Compound; Space group; System; Method; Remark; Result
amorphous InGaZnO₄; -; "In atom (bonded to 6 O; 2.74 Å from the defect) at interstitial H (charge -1; as a hydroxyl; nearest metals In at 2.6 Å, Zn at 2.6 Å, Ga at 2.7 Å, In at 2.7 Å and In at 2.7 Å)"; r²SCAN; "such values missed their lab check, which had only other elements; a learned potential made the glass; metals trap two of the electrons, and in HSE06 such forms are almost never as stable as charge +1"; "C_Q (e²qQ/h) of ¹¹⁵In -192 MHz; quadrupole asymmetry parameter η 0.14"
the reaction Ti(N(CH3)2)2Cl2(g) + 13 AlH(CH3)2(g) → Al3Ti(s) + 2 Al(N(CH3)2)(CH3)2(g) + 6 Al(CH3)3(g) + 2 Al(CH3)2Cl(g) + 13/2 H2(g); -; -; r2SCAN+rVV10//rev-vdW-DF2; this method missed its lab check, putting depositions too far uphill; "electronic energy change of the reaction, ΔE -7.57 eV; reaction free energy at 200 °C with each gas at 1 bar -7.36 eV; reaction free energy at 300 °C with each gas at 1 bar -7.38 eV; reaction free energy at 400 °C with each gas at 1 bar -7.39 eV"
amorphous ternary oxide containing gallium and zinc in a mole ratio of 1 to 2; -; "Zn atom (bonded to 4 O; 3.41 Å from the defect) at an O vacancy (charge +2; the missing O was bonded to 4 Zn; nearest metals Zn at 2.1 Å, Zn at 2.4 Å, Zn at 2.5 Å, Zn at 2.9 Å and Ga at 3.0 Å)"; HSE06 on r2SCAN geometries; "such values missed their lab check; a learned potential made the glass; includes a lasting rearrangement of the glass"; QCC C_Q for Zn-67 18.5 MHz
Si(111), with one H on each top Si atom; -; etch step (*Si)GeF3 + HF(g) → *SiH + GeF4(g) (HF breaking the last Ge-Si back bond), 1.15 nm² cell; HSE06-D3(BJ)//r2SCAN+rVV10; its k-points omit Γ, so the gap may be too wide; lowest unoccupied orbital energy ε_LUMO of the slab relative to E_vac (post-step, any volatile product removed) -3.42 eV
periodic bulk crystal of InF₃; R-3c; etch reaction InF3(s) + 3 H(Me2amd)(g) → In(Me2amd)3(g) + 3 HF(g) (Me2amd = N,N'-dimethylacetamidinate); rev-vdW-DF2//r2SCAN+rVV10; only r2SCAN+rVV10 has a lab check's verdict; overall reaction energy per atom removed 2.45 eV
gas-phase reaction CH3Cl → CH3 + Cl; -; -; PBE0-D3(BJ); -; "bond-breaking enthalpy at 298 K 348.9 kJ/mol; reaction entropy at a temperature of 298 K and a pressure of 1 bar 126 J/(mol K)"
pristine Ru(0001); -; "C atom (in C5H5; bonded to H and 2 C, and to Ru of the surface; one of 4 alike) of the adsorbed product of the step RuCp2 → Ru(C5H5)* + C5H5*, coverage 0.99 per nm²"; r2SCAN on r2SCAN+rVV10 geometries; the product may have lower forms; "ground-state Bader charge of C -0.11 e; Bader atomic charge q(C) in the core-hole final state, hole charge counted -1.19 e; change in adsorbate Bader electron population from the ground state to the core-hole state (overestimates electron transfer) 0.85; difference between the highest and lowest initial-state C 1s shifts of like atoms 0.25 eV"
OH-terminated amorphous SiO₂ (4.1 OH nm⁻²); -; "reaction O-[C4H12NSi]* + RuCp2 → O-Ru(C5H5)* + [C4H12NSi]C5H5 (RuCp2 = bis(cyclopentadienyl)ruthenium) at a full inhibitor layer of bis(dimethylamino)dimethylsilane (bound by SiMe2(NMe2)2 + H* → SiC4H12N* + C2H7N; 2.1 per nm²), 1.45 nm² cell"; ωB97M-V//r2SCAN+rVV10; "not checked against measurements; one patch of a glass that a learned potential made; the slab has a lower form"; "E(adsorbed products) − E(separated reactants) 3.08 eV; ΔEr for non-interacting reactants going to non-interacting products 3.74 eV"
zinc-blende SiGe; -; silicon–germanium divacancy (V_Si–V_Ge), an ordered alloy, in its lowest form at each charge; HSE; "the spin is unsure; it may have changed its form; not checked against measurements"; "change in defect formation energy at -2% biaxial strain in the (001) plane, most favorable orientation, charge state -3, Fermi level at the VBM -1177 meV; formation enthalpy change of the defect in charge state -3 with uniaxial loading along [110] to -1% strain, preferred orientation, Fermi energy at the valence-band edge -501 meV"
pristine Mo(110); -; "C atom (bonded to H and 2 C, and to 2 Mo of the surface; one of 2 alike) of intact adsorbed pyrrole, coverage 0.89 per nm²"; PBEsol ΔSCF on r2SCAN+rVV10 geometries; not checked against measurements; core-level C 1s binding-energy shift (relative to C bonded to H and 2 C in gaseous pyrrole, after adding the adsorbate-free surface's work function) -0.81 eV
(001)-oriented freestanding β-Ga₂O₃ (C2/m) film 6 cation layers thick; -; indexed on a 12.2 × 3.0 × 5.8 Å cell, 2×1 cell, with 2 × (O replaced by 2 F) on each face per 37 Å² cell; PBEsol on r2SCAN+rVV10 geometries; not checked against measurements; "surface energy (mean of both faces, relative to the crystal and free HF and H2O at 0 K) -0.24 J m⁻²; energy relative to the bulk β (C2/m) phase and free HF and H2O at 0 K -46.2 meV per cation; energy of the exchange reaction between the bare film and HF, evolving H₂O, per O replaced by 2 F (negative if exothermic) -1.925 eV; abs. face-to-face vacuum-level offset 0.00 eV"
gas-phase dissociative electron attachment e⁻ + Ir(allyl)2 → Ir(allyl)⁻ + allyl; -; -; r2SCAN-D4//ωB97X-D3(BJ); not checked against measurements; 0 K thermochemical threshold energy 2.77 eV
freestanding anatase (I41/amd) TiO₂ (001) slab with 6 cation layers; -; 2×2 cell, with 3 HCl taken up on each face per 57 Å² cell; r2SCAN+rVV10; "not checked against measurements; sensitive to the arrangement of H"; "mean cation q_Bader (cation layer 1 from the higher-E_vac face) 2.30 e; mean cation q_Bader (cation layer 2 from the higher-E_vac face) 2.36 e; mean cation q_Bader (cation layer 3 from the higher-E_vac face) 2.36 e; mean cation q_Bader (cation layer 4 from the higher-E_vac face) 2.36 e; mean cation q_Bader (cation layer 5 from the higher-E_vac face) 2.36 e; mean cation q_Bader (cation layer 6 from the higher-E_vac face) 2.30 e"
CoH(PF₃)/CoSi(100) with mixed Co/Si termination; -; -; RPBE//rev-vdW-DF2; the same calculation in rev-vdW-DF2 missed its lab check; formation energy referenced to solid Co and gas-phase HF, PH₃ and H₂ -1.85 eV
tetragonal (P42/nmc) ZrO2 with S on 3.12% of the anion sites; -; stress-free, Zr32O62S2 cell; GGA-PBEsol; "not checked against measurements; the tetragonal cell is distorted, and is tetragonal only on average"; theoretical bandgap (counting any defect levels) 2.68 eV
zinc-blende AlP; F-43m; O on P's site, charge -1, O relaxed off the site, no free-carrier scattering, 1e20 defects/cm³; HSE06 (partly with r2SCAN force constants) + T-matrix and Boltzmann transport; "the same calculation in r2SCAN missed its lab check on dopants that give free carriers; the defect's scattering is probably a little low"; "reduction in lattice thermal conductivity at 300 K 54 %; added lattice thermal resistivity Δ(1/κL) at 300 K 11 m K/kW"
perovskite SrHfO3; -; (110) film at -2% biaxial strain, space group Pnma; r2SCAN+rVV10; not checked against measurements; theoretical bandgap 4.86 eV
OH-covered monoclinic HfO₂(1̄11) (2.3 terminal OH nm⁻², 2.3 bridging OH nm⁻², 2.3 H₂O nm⁻²); -; band of the O-H stretch of OH bonded to Hf (3 modes per cell), 1.3 nm² cell; r2SCAN+rVV10; not checked against measurements; infrared band strength per cell for out-of-plane polarisation 20 km/mol
amorphous ternary oxide containing gallium and zinc in a mole ratio of 2 to 1; -; O atom (bonded to 3 Ga at 1.84 to 1.87 Å), defect-free, quenched sample 1; r²SCAN; "such values missed their lab check; a learned potential made the glass"; "¹⁷O quadrupole coupling constant (C_Q) 5.87 MHz; quadrupole asymmetry parameter η 0.12"
native copper oxide modeled as Cu₂O(100) with 5.6 bridging OH nm⁻²; -; "reaction C4H10O3P* + H2O → BuPO3H2 + OH* at a full inhibitor layer of butylphosphonic acid (bound by BuPO3H2 + OH* → PC4H10O3* + H2O; 5.6 per nm²), 1.43 nm² cell"; optB88-vdW//r2SCAN+rVV10; "r2SCAN+rVV10 missed its lab check on layers' densities and losses; a higher saddle may lie on the way"; "activation barrier from the adsorbed state 1.37 eV; transition-state level, with the zero of energy at the separated reactants 1.21 eV"
Heusler Cu2HfAl; Fm-3m; r2SCAN structure; LAK; -; "specific Sharvin conductance, (001) plane 0.582 ×10¹⁵ S/m²; specific Sharvin conductance, (110) plane 0.624 ×10¹⁵ S/m²; specific Sharvin conductance, (111) plane 0.669 ×10¹⁵ S/m²"
gas-phase ion-pair formation e⁻ + PhCN → C7H4N⁺ (SMILES N#Cc1[c]cccc1) + H⁻ + e⁻; -; parent molecule: benzonitrile; B2GP-PLYP-D3(BJ)//ωB97X-D3(BJ); not checked against measurements; 0 K thermochemical threshold energy 13.29 eV
Co atom inserted into amorphous HfO₂; -; charge 0, mean over cells' lowest sites; r²SCAN; "not checked against measurements; a learned potential made the glass; the glass settled further in some cells"; "solution energy relative to bulk Co 2.15 eV; incorporation energy relative to an isolated Co atom -2.47 eV"
substitutional Ti on Al sites at the Σ3 (112)[11̄0] STGB in CsCl-structured RuAl; -; 2.29 solute atoms per nm²; r2SCAN + Landauer transport; "this method missed its lab check on pure metals' clean boundaries; may not be converged"; "segregation-induced change in GB specific resistance 0.019 fΩ m²; resistance–area product (RA) 0.674 fΩ m²; mean electron reflectivity 48.0 %; areal Landauer conductance 0.7114 ×10¹⁵ S/m²"